First-principles data

Calculations on fluorite-type cobalt disilicide (uniaxial [111] strain of +1%, laterally clamped) with LDA yield a lowest ω_opt(Γ) (< 0 if imaginary) of 341.0 cm^-1. With PBE, we obtain for Ta2S5 [Cmmm] a lowest ω_opt(Γ) (< 0 if imaginary) of -98.93 cm^-1. With PET-OMAD-S (machine-learned potential), we obtain for a 2D slab of Pb2SSe a lowest ω_opt(Γ) (< 0 if imaginary) of 18.83 cm^-1. With PBE, we obtain for InAlSe3 [P63/mmc] a lowest ω_opt(Γ) (< 0 if imaginary) of -79.75 cm^-1. Calculations on ZnHgSTe [Pmm2] (shear strain of +4.5% between the [100] and [001] directions) with LDA yield a lowest ω_opt(Γ) (< 0 if imaginary) of 34.49 cm^-1. Calculations on LaScO3 (lanthanum scandate) [I4/mcm] with MACE-MPA-0+D3(BJ) (machine-learned potential) yield a lowest ω_opt(Γ) (< 0 if imaginary) of -162.1 cm^-1. With PET-OMAD-S (machine-learned potential), we obtain for SiC [P3m1] a lowest ω_opt(Γ) (< 0 if imaginary) of 157.8 cm^-1. With PBEsol, we obtain for AlB2-type molybdenum diboride (remark: doubtful: differences from other cells or methods may come from unequal k-meshes, smearings or other settings) a lowest ω_opt(Γ) (< 0 if imaginary) of 294.7 cm^-1. With PET-OMat-S+D3(BJ) (machine-learned potential), we obtain for pyrite-type MgTe2 [Pa-3] (-1.5% biaxial strain in the (111) plane) a lowest ω_opt(Γ) (< 0 if imaginary) of 57.42 cm^-1. Calculations on fluorite-type tin dioxide (with the lattice vectors of ZrO2) with PBE yield a lowest ω_opt(Γ) (< 0 if imaginary) of 319.7 cm^-1. Calculations on NbTiSi2 [Cmmm] with PET-OMAD-S (machine-learned potential) yield a lowest ω_opt(Γ) (< 0 if imaginary) of 21.97 cm^-1. With PBEsol, we obtain for MgGeN2 [R-3m] (-1% biaxial strain in the (0001) plane) a lowest ω_opt(Γ) (< 0 if imaginary) of 220.4 cm^-1, a mean electronic dielectric constant ε∞ of 6.203, a long-wavelength refractive index n∞ averaged over polarisation directions of 2.491 and a birefringence (ne − no) of -0.181.